Simulation summary

orthorhombic CrAlSe3 (space group Cmc21, No. 36), two-dimensional (2D) nanosheet, 1-layer-thick film / vdW-DF-cx / calculated bandgap: 0.74 eV
monoclinic Au3Ag4Sn2(100) (space group C2/m, No. 12), 8.9-Å-thick slab / hybrid DFT (HSE06) / calculated bandgap: 0.00 eV
Ag5Al3, thin film exposing the (100) face, ~9 Å thick ({103} of the parent tetragonal lattice), outermost Ag replaced by Au / hybrid DFT (HSE06) / calculated bandgap: 0.00 eV
monoclinic Cu2In2Sb(100) (space group C2/m, No. 12), 8.6-Å-thick slab / TASK / calculated bandgap: 0.00 eV
tetragonal Hf2AgZn2(100) (space group P4/mbm, No. 127), 10.0-Å-thick slab / hybrid DFT (HSE06) / calculated bandgap: 0.00 eV
tetragonal MgY2CrB (space group P4/mmm, No. 123) / AM05+SOC / calculated bandgap: 0.00 eV
tetragonal Ti4GeSi(101) (space group P4/mcc, No. 124), 9.6-Å-thick slab / DFT (r2SCAN) / calculated bandgap: 0.00 eV
monoclinic NaLi2AgIn2Ga2S8 (space group C2, No. 5) / DFT (PBEsol) / calculated bandgap: 1.74 eV